Simulation summary

| compound | symmetry | system | functional | remark | γ_surf [J/m2] |
|---|---|---|---|---|---|
| SrAu2Al2 | P4/nmm, No. 129 | (1 0 0) facet, slab thickness = 4.4 Å | WC | doubtful: it includes the strain energy of another functional's geometry | 1.12 |
| Ba8Ca | I4/mmm, No. 139 | (0 0 1) facet, slab thickness = 9.4 Å | PBEsol | - | 0.38 |
| NiZn13 | C2/m, No. 12 | (1 1 0) facet, slab thickness = 12.0 Å | HSE06 | doubtful: it includes the strain energy of another functional's geometry | 0.85 |
| CrRh2 | Cmcm, No. 63 | (0 0 1) facet, slab thickness = 10.5 Å | r²SCAN-L | doubtful: it includes the strain energy of another functional's geometry | 2.28 |
| Cd5ZnS2Se4 | P31m, No. 157 | (10-10) facet, slab thickness = 12.6 Å | PBEsol | - | 0.35 |
| V2NiSi2 | C2/m, No. 12 | (0 0 1) facet, slab thickness = 15.2 Å | PET-OMat-S (machine-learned potential) | - | 2.20 |
| SrZn3 | Pmmn, No. 59 | (1 0 0) facet, slab thickness = 8.6 Å | PET-OMAD-S (machine-learned potential) | - | 0.75 |
| In2CoNiSb2 | R3m | (11-20) surface, 8.7 Å film | PBEsol | - | 0.88 |